First-principles data

Formula & System & Method & Remark & Initial-state part of the Mo 3d5/2 shift (relative to Mo bonded to 2 O and 2 Cl in gaseous MoO2Cl2) [eV] \\
\hline
pristine (001) facet of m-ZrO$_{2}$ & Mo atom (in ClMoO2; bonded to 2 O and Cl, and to 2 O of the surface) of reacted MoO2Cl2 (split into ClMoO2 (on O and Zr) and Cl (on Zr)), coverage = 0.93/nm2 & r2SCAN ΔSCF on r2SCAN+rVV10 geometries & not checked against measurements; the surface is metastable, as it has a lower form; other products may be lower; less sure for a transition metal in a compound & 0.67 \\